First-principles data

Formula  Symmetry  Functional  Remark  CBM effective mass [mₑ]
CaP2O6  C2/m  PBEsol  -  0.51
ordered Si0.25Ge0.75S2  I-42m  GLLB-SC  -  0.34
HgCN2  I-42d  r2SCAN  -  0.62
Sr2MgS3  P-3m1  LMBJ  -  0.51
Mg3HgTeSe3  Amm2  LDA  -  0.11
Ba2CaB2O6  R-3m  r2SCAN  -  0.53
Zn6Se2TeS3  P1  r2SCAN  -  0.16
Al4NPSbAs  I-4  PBEsol  -  0.28
CaSrNCl  R3m  HLE17  -  0.70
HgAg2GeS2Te2  C2  mBJ  -  0.14
Pb2SiS4  Ama2  PBEsol  -  0.82
Mg2Ba4Sb3As  Cm  mBEEF  -  0.41
LuLiC2O6  R-3  LDA  -  0.98
GaYN2  P-4m2  MVS  -  0.24
InKH2F4  I422  PBEsol  -  0.87
SnTi2Ba3O9  P-3m1  BLYP  -  1.39
Al3CuP2Se2  P-4m2  AM05  -  0.40
HgCuNaSiS4  I-4  r2SCAN  -  0.22
Al2CuAgSe4  I-42m  HSE06  -  0.17
TiAg2K2Se4  C222  r2SCAN  doubtful  0.94
In3ZnPSe4  P1  BEEF-vdW  -  0.11
NaKTe  P-62m  BEEF-vdW  -  0.21
AlGa2P2N  Cm  PBEsol  -  0.13
CsSiTe3  P-1  PBEsol  -  0.45